HSE06 predicts that N-site Sb in wurtzite aluminum nitride (#186) (charge +2, spin 1, about Cs symmetry, nucleus: Al with 4 N at 1.87 to 2.04 Å, 1 Sb at 2.56 Å and 3 Al at 2.57 to 2.58 Å, 2.56 Å from the atom with the most spin) (remark: the isotropic part lacks core polarization) has an a_iso(²⁷Al) of -19.3 MHz and a ²⁷Al anisotropic hyperfine constant b (A∥ = a + 2b) of 2.81 MHz.